the La-Cu-Ga compound LaCu9Ga2 in #141 was studied in r2SCAN meta-GGA, where its ρ(300 K) equals 30.7 μΩ cm.